Calculated properties

[GGA-PBE] monoclinic ordered PtPdGe0.5Si1.5 (Pm), (001)-plane biaxial strain: -1%: volume = 15.5 Å³ per atom